polar orthorhombic (Pca21) Hf$_{0.75}$Zr$_{0.25}$O$_{2}$ with Ga on 12.5% of the cation sites and compensating vacancies on 3.12% of the O sites, no applied stress, one SQS realization with cell contents Hf$_{21}$Zr$_{7}$Ga$_{4}$O$_{62}$ by r2SCAN+rVV10 (remark: not checked against measurements) => mean optical permittivity 4.66